Calculated properties

At the r²SCAN level, La5Y7 (C2/m) shows a nearest neighbours (La–Y) of 3.61 Å.
According to r²SCAN, TiNbAlN (P-6m2) has a nearest neighbours (Ti–N) of 2.06 Å, a nearest neighbours (Nb–N) of 2.19 Å, a nearest neighbours (Ti–Al) of 2.82 Å and a nearest neighbours (Nb–Al) of 2.85 Å.